First-principles data

Formula & Space group & System & Method & Remark & Result \\
\hline
(110)-oriented KMnSe2 surface & I-4m2, No. 119 & - & DFT-r2SCAN & - & workfunction 4.4 eV \\
Si25C23 & P3m1 & neutral Si vacancy & DFT-r2SCAN & - & change in total supercell magnetisation on introducing a vacancy 0.00 μB \\
Hf12Os9Au5 & Cmmm, No. 65 & - & DFT-r2SCAN & - & rigidity modulus 88 GPa; elastic modulus 232 GPa \\
γ-InSe & R3m, No. 160 & - & r2SCAN+rVV10 & - & volume per atom 30 Å³/atom \\
MnCdZn14Ge16As24P8 & P1, No. 1 & - & DFT-r2SCAN & - & volumetric mass density 5.05 g/cm³; E_hull (compound itself excluded from the hull) 13 meV/atom; cohesive energy E_c 3.09 eV atom⁻¹; density of states at the Fermi level 0.00 per eV per atom \\
LiSr8Co14RuO32 & Pm & - & HSEsol & the magnetic order is undecided & magnetization M 0.1 μB/atom \\
Sb4TeSe5 & R-3m & - & r2SCAN+rVV10 & - & volumetric mass density 5.97 g/cm³; cohesive energy E_c 2.95 eV atom⁻¹ \\
Sr2BiTaO6 & P2_1/c, No. 14 & - & r2SCAN+rVV10 & - & CB to CB+1 separation ΔE at the CBM k-point 0.25 eV; smallest separation ΔE_min to the next band for near-edge hole states 0.00 eV; smallest principal effective mass of holes 0.48 mₑ; highest hole effective mass in any crystal direction 0.75 mₑ; energy separation between the VBM and the opposite-spin valence band edge 0.00 eV; energy separation between the highest and second-highest valence bands at the VBM k-point 0.00 eV \\
ordered Cs0.5Li0.5Ni6SbO9 & P-1, No. 2 & - & r2SCAN+U & - & E_f -1.4 eV atom⁻¹ \\
CuTi27N26 & Fm-3m, No. 225 & spin-restricted & DFT-r2SCAN & - & volumetric mass density 5.48 g/cm³; cohesive energy E_c 6.54 eV atom⁻¹; density of states at the Fermi level 0.388 per eV per atom \\
(100)-oriented Bi2Ti3O9 surface & Ima2, No. 46 & - & r2SCAN+rVV10 & from the mean of two faces 1.1 eV apart & depth of the valence band maximum below the vacuum level in semilocal DFT 5.64 eV; semilocal EA 2.99 eV \\
SrLaSbSe4 & Pnma, No. 62 & - & r2SCAN+rVV10 & - & volume per atom 28 Å³/atom \\